{"formula": "Ga2In6TeSe7", "case": "V_In[0] (site 3 of 6) in a sheet, periodic cell with 32 atoms", "xc": "AM05", "remark": "doubtful", "total spin magnetic moment of the cell [μ_B]": 0.333, "maximum spin magnetic moment on a single atom [μ_B]": 0.077}
{"formula": "Fr4TeO5", "sg": "I4, #79", "case": "Ta_Te, on 1 of 4 sublattice sites", "xc": "HSE06 hybrid DFT", "total spin magnetic moment of the cell [μ_B]": 1}
{"formula": "Sr2Ta2O7", "sg": "C2/m", "case": "N substituting for O (3-fold site), 1 in 21", "xc": "r2SCAN+rVV10", "total spin magnetic moment of the cell [μ_B]": 1, "maximum spin magnetic moment on a single atom [μ_B]": 0.665}
{"formula": "Ti2Al2GeO9", "sg": "C2/m, #12", "case": "F_O (site 1 of 7), on 1 of 18 sublattice sites", "xc": "DFT (PBEsol)", "total spin magnetic moment of the cell [μ_B]": 1, "maximum spin magnetic moment on a single atom [μ_B]": 0.248}